C12H14Br2CuN2 in P21/c by r2SCAN+rVV10 -> electron density-of-states effective mass 17 m_0, conduction band effective density of states Nc at 300 K 1.8e+21 cm^-3, gap to the next-higher conduction band in the same spin channel 0.00 eV, hole effective mass mh* 14 m_0, hole density-of-states effective mass 10 m_0, effective DOS Nv (T = 300 K) 8.1e+20 cm^-3
Ga12 Mg5 Ni2 in Cmmm, no. 65 by r²SCAN -> nearest-neighbour bond length d(Ni–Ga) 2.47 Å, smallest gallium–gallium separation d_min 2.52 Å, nearest-neighbour bond length d(Mg–Ga) 2.75 Å